DFT results

optPBE-vdW gives Ta2CrMn3 (space group R-3m) a density of states within about 0.4 eV of the Fermi level of 1.210 states/eV per atom, a spin polarisation near the Fermi level of 10.80 % and a largest spin moment on one atom of 1.208 μB.

DFT-HSE06 predicts that Ca5NbN4F2 (space group Amm2, No. 38) has a density of states within about 0.4 eV of the Fermi level of 0.182 states/eV per atom.

DFT-HSE06 gives Ti4CoGe3 (space group I4/mcm, No. 140) a density of states within about 0.4 eV of the Fermi level of 0.558 states/eV per atom.

DFT-r2SCAN gives neutral Sr on the Ba site (site 2 of 4) in Ba9SrCa2 (space group P4/mmm, No. 123) (24-atom cell) a density of states within about 0.4 eV of the Fermi level of 1.406 states/eV per atom.